| formula | space group | case | theory | computed band gap [eV] | lab value |
|---|---|---|---|---|---|
| LaScSi2O7 | C2 | at 4 GPa | PBE0 | 7.51 | - |
| orthorhombic Ti₂TaHfSi₄ | Pmmm, No. 47 | +2% biaxial strain in the (001) plane | SCAN | 0.00 | - |
| NaTaO3 | R-3 | - | HSE06@PBE | 6.58 | NaTaO3 (orthorhombic, Pnma): band gap 4.1 eV (direct) |
| cubic Ca₂ZrSnO₆ | Fm3̄m, No. 225 | - | r2SCAN meta-GGA | 4.49 | - |